With WC, we obtain for Hg substituting for Al (next to 6 Al and 6 Nb) in HfNb7Al2C6 [P3m1] (25% Hg) an electronic DOS in a window of about ±0.4 eV centered on the Fermi energy of 0.276 states/eV per atom. With r2SCAN, we obtain for La4SnPbGe4 [P4/m] an electronic DOS in a window of about ±0.4 eV centered on the Fermi energy of 0.438 states/eV per atom and an excess enthalpy over a mechanical mixture of P4/mbm La2SnGe2 and P4/mbm La2PbGe2 of 0.884 meV per atom.